Calculated properties

r²SCAN run on Mg6Cd2Ti4O7 in P-3m1, (0001) slab finished: E_surf = 0.9 J/m^2
r²SCAN run on MgCu2Si2 in I4/mmm, (101) surface finished: E_surf = 1.1 J/m^2
r²SCAN+rVV10 run on Cs2Rb2PdTe2Cl2 in Cmmm, (110) slab finished: E_surf = 0.3 J/m^2
r²SCAN+rVV10 run on RbSiF5 in P21/c, (001) surface finished: E_surf = 0.2 J/m^2
r²SCAN run on ZrTaOs2 in Fm-3m, (211) surface finished: E_surf = 2.3 J/m^2
r²SCAN run on SrAg2O4 in P42/mmc, (210) surface (remark: may be polar) finished: E_surf = 1.3 J/m^2
r²SCAN+rVV10 run on Cs2BaO2 in R-3m, (0001) slab finished: E_surf = 0.1 J/m^2
r²SCAN run on TaMo3N6 in P6_3/mcm, (10-12) slab finished: E_surf = 2.0 J/m^2
r²SCAN run on TlSe2 in I4/mcm, (211) surface finished: E_surf = 0.2 J/m^2
r²SCAN+U+rVV10 run on Cu6GaO8 in Immm, (110) slab (remark: may be polar) finished: E_surf = 1.0 J/m^2
r²SCAN+rVV10 run on Be(NO3)2 in I-42d, (211) slab (remark: may be polar) finished: E_surf = 0.3 J/m^2
r²SCAN run on LaWN3 in C2/c, (010) slab finished: E_surf = 1.0 J/m^2
GGA-PBEsol run on Ba2IrTaO6 in Fm-3m, (100) slab finished: E_surf = 1.4 J/m^2
r²SCAN run on SrCeGd11Cu3O24 in P-1, (001) slab (remark: may be polar) finished: E_surf = 1.0 J/m^2
r²SCAN+U+rVV10 run on TiV2O7 in C2/c, (111) slab finished: E_surf = 0.9 J/m^2
GGA-PBEsol run on HfPd2Ag2 in Cmmm, (010) slab finished: E_surf = 1.2 J/m^2